formula	symmetry	theory	result
CaCuF5	C2/c	r2SCAN	electron mass (along c) 1.6 m_e
RhSr2Rb3O6	C2/m, No. 12	r2SCAN	electron mass (at 5° from [101]) 3.1 m_e; electron mass (along b) 5.5 m_e; electron mass (along [10−1]) 7.6 m_e
PdTl3F6	I4/m, No. 87	r2SCAN	electron mass (in the ab plane) 3.2 m_e; electron mass (along c) 25 m_e
Ga2Te2S	Cc	r2SCAN+rVV10	electron mass (at 8° from the normal to the bc plane) 0.30 m_e; electron mass (at 8° from c) 0.42 m_e; electron mass (along b) 0.51 m_e
HfSe2Cl12	Fdd2	r2SCAN+rVV10	electron mass (along b) 4.3 m_e; electron mass (along a) 4.7 m_e; electron mass (along c) 26 m_e
NpS2I2	C2/m, No. 12	r2SCAN+rVV10	electron mass (at 4° from [101]) 15 m_e; electron mass (along b) 17 m_e; electron mass (at 4° from [10−1]) 18 m_e
InScSr2S5	Cmc2_1, No. 36	r2SCAN	electron mass (along a) 0.36 m_e; electron mass (along c) 0.70 m_e; electron mass (along b) 2.4 m_e
NiK2Te2	Immm, No. 71	r2SCAN+rVV10	electron mass (along a) 0.34 m_e; electron mass (along b) 0.45 m_e; electron mass (along c) 22 m_e
C23H29O4P	P1	r2SCAN+rVV10	electron mass (at 14° from b) 8.4 m_e; electron mass (at 14° from the normal to the bc plane) 12 m_e
SnLiRbS2	C2/m, No. 12	r2SCAN+rVV10	electron mass (along b) 0.20 m_e; electron mass (at 7° from a) 0.50 m_e; electron mass (at 7° from the normal to the ab plane) 0.65 m_e
CuSbF5	C2/c, No. 15	r2SCAN+rVV10	electron mass (at 11° from c) 8.8 m_e; electron mass (at 11° from the normal to the bc plane) 20 m_e; electron mass (along b) 40 m_e
AgCrSnSe2S2	Imm2	r2SCAN	electron mass (along c) 0.24 m_e; electron mass (along a) 0.25 m_e; electron mass (along b) 0.48 m_e
C8H12ClN3O3S	P2_1, No. 4	r2SCAN+rVV10	electron mass (along a) 1.6 m_e; electron mass (normal to the ab plane) 49 m_e
LiP	P2_1/c, No. 14	r2SCAN	electron mass (along b) 0.39 m_e; electron mass (at 22° from the normal to the bc plane) 0.40 m_e; electron mass (along [10−1]) 1.6 m_e
Zn2TlRb3F8	P-3m1, No. 164	r2SCAN	electron mass (in the ab plane) 0.64 m_e; electron mass (along c) 1.0 m_e
Rb2Cd2TeO6	C2/m	r2SCAN	electron mass (at 4° from the normal to the ab plane) 0.50 m_e; electron mass (across that direction) 0.34 m_e
PaInNiS3	Cmcm, No. 63	r2SCAN	electron mass (along a) 3.5 m_e; electron mass (along c) 13 m_e; electron mass (along b) 25 m_e
C9H13Ga	P-1	r2SCAN+rVV10	electron mass (at 2° from b) 1.2 m_e; electron mass (at 7° from the normal to the ab plane) 6.4 m_e
MnCe4Br5	C2/m, No. 12	r2SCAN+rVV10	electron mass (along b) 3.0 m_e; electron mass (at 4° from c) 7.7 m_e
Pr2CeRb3S6	C2/m, No. 12	r2SCAN+rVV10	electron mass (along b) 0.65 m_e; electron mass (along a) 0.65 m_e; electron mass (normal to the ab plane) 0.74 m_e
C14H14MnN2O5S2	C2/c, No. 15	r2SCAN+rVV10	electron mass (at 18° from [101]) 1.6 m_e; electron mass (along b) 3.1 m_e; electron mass (at 17° from [10−1]) 4.1 m_e
BaSb2B4O12	C2/c	r2SCAN	electron mass (along b) 0.61 m_e; electron mass (at 15° from c) 0.63 m_e; electron mass (at 15° from the normal to the bc plane) 1.0 m_e
C13H20ClGaN2O2	P-1, No. 2	r2SCAN+rVV10	electron mass (at 10° from [1−10]) 4.5 m_e; electron mass (at 9° from [11−1]) 10 m_e; electron mass (at 10° from [111]) 42 m_e
Co2CuLi2O6	C2/m, No. 12	r2SCAN+U	electron mass (along a) 5.0 m_e; electron mass (along b) 38 m_e; electron mass (normal to the ab plane) 48 m_e
Ca4NBr5	C2/m, No. 12	r2SCAN+rVV10	electron mass (along b) 0.77 m_e; electron mass (at 13° from a) 0.95 m_e; electron mass (at 13° from the normal to the ab plane) 1.1 m_e
NbOCl2	C2/m	r2SCAN+rVV10	electron mass (along b) 0.42 m_e; electron mass (at 7° from the normal to the ab plane) 1.5 m_e; electron mass (at 7° from a) 6.0 m_e
MoCs2SCl5	I4mm, No. 107	r2SCAN+U+rVV10	electron mass (in the ab plane) 14 m_e; electron mass (along c) 7.5 m_e
K2P3	Fddd	r2SCAN+rVV10	electron mass (along a) 0.45 m_e; electron mass (along b) 1.5 m_e; electron mass (along c) 4.8 m_e
NbZrO4	C2/m, No. 12	r2SCAN	electron mass (along b) 0.86 m_e; electron mass (at 14° from the normal to the ab plane) 1.7 m_e; electron mass (at 14° from a) 3.3 m_e
NaK3Se2	Ibam, No. 72	r2SCAN+rVV10	electron mass (along a) 0.29 m_e; electron mass (along b) 0.30 m_e; electron mass (along c) 0.31 m_e
NpSc3Li4Te8	R-3m, No. 166	r2SCAN+rVV10	electron mass (in the ab plane) 0.41 m_e; electron mass (along c) 0.76 m_e
Tl5BrCl4	R-3m	r2SCAN+rVV10	electron mass (in the ab plane) 0.35 m_e; electron mass (along c) 0.34 m_e